{"compound": "aminated monoclinic HfO2(001), with 3.8 bridging NH2 and 3.8 bridging OH per nm²", "system": "F atom (bonded to C; one of 6 alike) of intact adsorbed hexafluoroacetylacetone (enol), coverage 0.95 per nm²", "method": "r2SCAN on r2SCAN+rVV10 geometries", "remark": "the surface is metastable, as it has a lower form; at best metastable, as a reacted form is lower; a bond of the surface opens", "net Bader charge of the fluorine atom in the ground state [e]": -0.67, "Bader atomic charge q(F) in the core-hole final state, hole charge counted [e]": 0.07, "increase in the adsorbate's Bader electron population with the core hole (an overestimate of the charge transfer)": 0.11, "max–min spread in initial-state F 1s chemical shifts among like atoms [eV]": 0.37}